When In on Ga's site next to Mg on Ga's site in β-Ga2O3 (C2/m) (charge 0, spin 1/2, on the Ga site with 6 O at a mean 2.00 Å and the Ga site with 6 O at a mean 2.00 Å, about C1 symmetry, nucleus: Mg with 6 O at 1.97 to 2.16 Å, part of the defect, 2.13 Å from the atom with the most spin) is calculated with HSE, the ²⁵Mg quadrupolar coupling constant CQ is 6.86 MHz, the asymmetry of the EFG tensor is 0.84, the spin density integrated over the atom's Voronoi cell is -0.004 electrons, the integrated s spin density inside the atomic PAW sphere is -0.001 electrons and the PAW-sphere p spin population of the atom is -0.001 electrons.